Simulation summary

tetragonal Fe<sub>2</sub>SiO<sub>4</sub> [I-42d] was studied in DFT-r2SCAN (remark: not an altermagnet), where its transport spin polarization for the optimal current direction equals 0.00 %, its maximal altermagnetic spin-splitting energy equals 0.00 eV and its average AM spin splitting equals 0.000 eV.